Computed values

the reaction MoOCl* → MoCl* + O* on Mo(110) precovered with 10.7 O per nm² (1.12 nm² cell) was studied in harmonic transition-state theory on r2SCAN+rVV10//rev-vdW-DF2 (remark: the same calculation in rev-vdW-DF2 missed its lab check on clean surfaces' barriers; the layer rearranges into a higher form than its reference, and a lower one may exist; the layer has a lower arrangement that the search missed; the barrier may be too high, as the path starts above the reactants' lowest state; the saddle has no imaginary mode on a rigid slab; may be too fast, as any rise to the separated fragments isn't counted), where its 200 °C forward rate constant, log10(k/s⁻¹) equals -0.4, its 300 °C forward rate constant, log10(k/s⁻¹) equals 2.0 and its 400 °C forward rate constant, log10(k/s⁻¹) equals 3.7.
the reaction CoCl* + H* → Co* + HCl* on Si-terminated CoSi2(111) precovered with 8.1 Cl per nm² (1.12 nm² cell) was studied in harmonic transition-state theory on r2SCAN+rVV10//rev-vdW-DF2 (remark: the same calculation in rev-vdW-DF2 missed its lab check on clean surfaces' barriers; the layer rearranges into a higher form than its reference, and a lower one may exist; the surface itself rearranges; only an estimate, as no saddle converged; may be too fast, as any rise to the separated fragments isn't counted), where its log10 of the forward reaction rate per site in s⁻¹ at unit coverages and 200 °C equals -5.0, its log10 of the forward reaction rate per site in s⁻¹ at unit coverages and 300 °C equals -1.8 and its log10 of the forward reaction rate per site in s⁻¹ at unit coverages and 400 °C equals 0.5.